Calculated properties

crystal  space group  case  functional  distance between Sc and its nearest neighbor N in the 0 charge state [angstrom]  Sc dopant offset from the lattice site at q = 0 [angstrom]
Al7BN8  Cm  Sc on B's site, an ordered alloy  r2SCAN  2.06  0.18